First-principles data

hexagonal Nb2SiC (space group P63/mmc), +1% biaxial strain in the (0001) plane / DFT (PBEsol) / density of states within about 0.2 eV of the Fermi level: 0.349 states/eV per atom / energy relative to the unstrained cell: 2.202 meV/atom / mean in-plane stress, positive in tension: 2.603 GPa
tetragonal MnCu5As (space group P4/mmm) / DFT (PBEsol) / density of states within about 0.2 eV of the Fermi level: 0.546 states/eV per atom / spin polarisation near the Fermi level: -27.04 % / largest spin moment on one atom: 3.596 μB / magnetocrystalline anisotropy per volume (positive for an easy axis): -0.145 MJ/m³ / orbital moment of the most magnetic element: 0.007 μB
monoclinic In4SSeTe4 (space group Cm) / r2SCAN+D3(BJ) / density of states within about 0.2 eV of the Fermi level: 0.134 states/eV per atom
orthorhombic Al3P2As (space group Immm) / DFT (r2SCAN) / density of states within about 0.2 eV of the Fermi level: 0.286 states/eV per atom
CuSn2 (space group Fm-3m), on the lattice of IrSn2 / HSE12s (remark: doubtful) / density of states within about 0.2 eV of the Fermi level: 0.410 states/eV per atom / mean Fermi velocity: 12.55 10⁵ m/s
TaZnAl2 (space group I-4m2) / DFT (PBEsol) / density of states within about 0.2 eV of the Fermi level: 0.348 states/eV per atom / mean Fermi velocity: 5.333 10⁵ m/s / shear modulus (Hill average): 88.74 GPa / Young's modulus (Hill average): 218.7 GPa / energy relative to the I4/mmm structure: 4.55 meV/atom / Poisson's ratio (Hill average): 0.232
orthorhombic trichromium dicarbide (Cr3C2) (space group Cmcm) / mTASK / density of states within about 0.2 eV of the Fermi level: 0.650 states/eV per atom
Zr3S3Se2Te (space group Cm), -4.5% biaxial strain in the (001) plane / r2SCAN+D3(BJ) / density of states within about 0.2 eV of the Fermi level: 0.170 states/eV per atom / energy relative to the unstrained cell: 45.18 meV/atom / mean in-plane stress, positive in tension: -6.324 GPa
orthorhombic ordered Hf0.25Ti0.75Si (space group Pmmm), -3% uniaxial strain along [100], other dimensions held / DFT (r2SCAN) (remark: doubtful: the differences between the cells may be largely numerical noise or rounding) / density of states within about 0.2 eV of the Fermi level: 0.540 states/eV per atom
MgAlBr6 (space group Fm-3m) / AM05 / density of states within about 0.2 eV of the Fermi level: 0.740 states/eV per atom / shear modulus (Hill average): 11.74 GPa / Young's modulus (Hill average): 31.18 GPa / elastic constant C11: 69.53 GPa / elastic constant C12: 10.62 GPa / elastic constant C44: 5.62 GPa
V4W (space group I4/m) / DFT (PBEsol) / density of states within about 0.2 eV of the Fermi level: 1.360 states/eV per atom / shear modulus (Hill average): 55.33 GPa / Young's modulus (Hill average): 153.1 GPa / elastic constant C11: 306.8 GPa / elastic constant C12: 192.5 GPa / elastic constant C13: 157.0 GPa
Co3CuAl3 (space group R3m), -1.5% uniaxial strain along [0001] / DFT (r2SCAN) / density of states within about 0.2 eV of the Fermi level: 0.557 states/eV per atom / spin polarisation near the Fermi level: -46.57 % / largest spin moment on one atom: 1.992 μB
cubic Ir7In (space group Fm-3m) / PBEsol+SOC (remark: doubtful) / density of states within about 0.2 eV of the Fermi level: 0.908 states/eV per atom
B11 TiAu (space group P4/nmm), +2% biaxial strain in the (001) plane, other dimensions held / BEEF-vdW / density of states within about 0.2 eV of the Fermi level: 0.576 states/eV per atom / mean Fermi velocity: 3.696 10⁵ m/s / energy relative to the unstrained cell: 10.89 meV/atom / mean in-plane stress, positive in tension: 5.098 GPa
tetragonal dicopper oxide (Cu2O) (space group P42/mnm) / DFT (PBEsol) / density of states within about 0.2 eV of the Fermi level: 0.143 states/eV per atom
K2Sc2As2O (space group I4/mmm) / rev-vdW-DF2 / density of states within about 0.2 eV of the Fermi level: 0.157 states/eV per atom
monoclinic Ba2SbGeAs (space group P21/m) / DFT (r2SCAN) (remark: doubtful) / density of states within about 0.2 eV of the Fermi level: 0.099 states/eV per atom
rhombohedral TaNb2W4Mo (space group R-3m) / GAM / density of states within about 0.2 eV of the Fermi level: 0.576 states/eV per atom
beta-tungsten monoboride (space group Cmcm), -0.8% uniaxial strain along [010] / LAK / density of states within about 0.2 eV of the Fermi level: 0.349 states/eV per atom / mean Fermi velocity: 7.185 10⁵ m/s
tetragonal TaVSi (space group P4/nmm) / hybrid DFT (HSE06) / density of states within about 0.2 eV of the Fermi level: 0.351 states/eV per atom
cubic V4RhPt (space group F-43m), +2.4% biaxial strain in the (001) plane / DFT-LDA / density of states within about 0.2 eV of the Fermi level: 0.960 states/eV per atom
tetragonal Ti2MoAl (space group P4/mmm) / mBEEF / density of states within about 0.2 eV of the Fermi level: 0.633 states/eV per atom / mean Fermi velocity: 3.739 10⁵ m/s
tetragonal NpPd2Si2 (space group I4/mmm), +3.6% biaxial strain in the (110) plane, other dimensions held / PBEsol+SOC (remark: not the ground state) / density of states within about 0.2 eV of the Fermi level: 1.557 states/eV per atom / largest spin moment on one atom: 3.216 μB / largest orbital moment on one atom, in size: 3.297 μB
orthorhombic TaW7 (space group Immm) / hybrid DFT (HSE06) / density of states within about 0.2 eV of the Fermi level: 0.260 states/eV per atom